A Ga atom (bonded to 4 O at 1.80 to 1.89 Å) in reduced-density amorphous InGaZnO4 (ρ = 5.24 g cm⁻³) (quenched sample no. 5, free of defects) was studied in LAK on r2SCAN geometries (remark: such values missed their lab check; a learned potential made the glass), where its ⁷¹Ga NMR quadrupolar coupling parameter C_Q equals -14.7 MHz.